1. Mn2As2O7 (space group C2): DFT-PBE formation energy from the elements -1.30 eV/atom